DFT results

Compound, System, Method, Remark, Result
"SiCl2* on TiSi2(131) (C54 phase, Si/Ti termination, cell with a < b < c)", -, rev-vdW-DF2, "some starts fell apart, so it may be short-lived", nearest surface Ti distance from adsorbate Cl 2.47 Å; minimum Si(ads)-Si(surf) bond distance 2.33 Å; nearest surface Ti distance from adsorbate Si 2.74 Å; max. Cl-Si bond length (adsorbate) 2.34 Å
WCl6/TiN(100) adsorption system with a bare substrate, 0.86 intact molecules per nm², vdW-DF2, "at best metastable, as a reacted form is lower in r2SCAN+rVV10", minimum Cl-Ti distance between adsorbate Cl and surface Ti 2.57 Å
SiHCl3* on Si-terminated TiSi(210) (cell axes b < c < a), -, rev-vdW-DF2, "some starts fell apart, so it may be short-lived", nearest surface Ti distance from adsorbate Cl 2.54 Å; nearest surface Ti distance from adsorbate Si 2.50 Å; minimum Si(ads)-Si(surf) bond distance 2.90 Å; nearest surface Ti distance from adsorbate H 1.81 Å; max. Cl-Si bond length (adsorbate) 2.26 Å; intramolecular Si–H bond length of the adsorbed species 1.67 Å
AlCl3 on a chlorinated rutile TiO2(110) slab with 2.6 terminal and 2.6 bridging Cl per square nanometre, 0.87 intact molecules per nm², r²SCAN+rVV10, -, minimum Cl-Ti distance between adsorbate Cl and surface Ti 2.57 Å; minimum Al-O distance between adsorbate Al and surface O 1.83 Å; largest-magnitude change in Al-Cl bond length on adsorption (signed) 0.192 Å
Cl* on clean Ti(0001), coverage of 0.84 × 10¹⁴ cm⁻², rev-vdW-DF2, the program warned about an electronic state, minimum Cl-Ti distance between adsorbate Cl and surface Ti 2.50 Å
HCl/TiC(100) adsorption system with a bare substrate, "coverage 0.82 per nm², reacted: split into Cl (on Ti) and H (on C), 1 Cl-H bond opened", RPBE, -, minimum Cl-Ti distance between adsorbate Cl and surface Ti 2.58 Å